| formula | symmetry | theory | remark | CBM effective mass [mₑ] |
|---|---|---|---|---|
| orthorhombic SrPb3Se4 | Cmmm | mBJ | doubtful | 0.20 |